Simulation summary

## ZnIn (Pmma), with the lattice vectors of MgZn
BLYP results
density of states within about 0.2 eV of the Fermi energy: 0.359 states/eV per atom

## HfTi<sub>2</sub>N<sub>3</sub> (P-3m1), +0.8% (11-20) biaxial strain
GGA-PBEsol results
density of states within about 0.2 eV of the Fermi energy: 0.357 states/eV per atom
strain energy E<sub>s</sub>: 2.254 meV/atom
avg. in-plane stress (+ = tension): 4.595 GPa

## HfZrNiP (Pm)
DFT-LDA results
density of states within about 0.2 eV of the Fermi energy: 0.659 states/eV per atom

## TaWCr<sub>2</sub>P<sub>4</sub> (Amm2), under +4.5% shear between [100] and [010]
GGA-PBEsol results
density of states within about 0.2 eV of the Fermi energy: 0.448 states/eV per atom
strain energy E<sub>s</sub>: 16.60 meV/atom
shear stress: 8.720 GPa

## TaNbCN (P4/mmm), +4.5% axial strain in the [001] direction
SCAN results
density of states within about 0.2 eV of the Fermi energy: 0.381 states/eV per atom
Fermi-surface average of v<sub>F</sub>: 8.406 10⁵ m/s
strain energy E<sub>s</sub>: 36.40 meV/atom
stress along the uniaxial loading direction (positive for tension): 22.54 GPa

## monoclinic VPtSe4 (C2/m, monoclinic), -1.6% biaxial strain in the (100) plane
PBE+D3(BJ) results
density of states within about 0.2 eV of the Fermi energy: 0.405 states/eV per atom
electron spin polarization in an energy window around E<sub>F</sub>: 58.60 %
largest local spin magnetic moment μ<sub>spin</sub>: 1.236 μB
strain energy E<sub>s</sub>: 4.286 meV/atom
avg. in-plane stress (+ = tension): -2.043 GPa

## ReNb (Pm-3m), at 4 GPa
vdW-DF-cx results
density of states within about 0.2 eV of the Fermi energy: 0.288 states/eV per atom
Fermi-surface average of v<sub>F</sub>: 8.107 10⁵ m/s

## LiPbSi (P63/mmc)
AM05 results
remark: doubtful
density of states within about 0.2 eV of the Fermi energy: 0.377 states/eV per atom